| Compound | Space group | Case | Functional | Remark | Result |
|---|---|---|---|---|---|
| Hf$_2$ZrC$_3$(10-10) surface | P-3m1 | d$_{slab}$ = 8.6 Å | WC | - | theoretical energy gap 0.00 eV |
| FeTeO$_4$F | C2/c | - | DFT-PBEsol | not the ground state; doubtful | b 7.569 Å |
| LuF3 | P-3m1 | - | DFT-PBEsol | - | theoretical min. direct gap 7.300 eV |
| Si$_5$C$_3$Ge$_2$(100) surface | C2 | d$_{slab}$ = 11.4 Å | DFT-PBEsol | - | nearest-neighbor distance averaged over all atoms 2.013 Å; film thickness measured between the outermost atomic centers 11.34 Å; minimum nearest-neighbour distance 1.862 Å |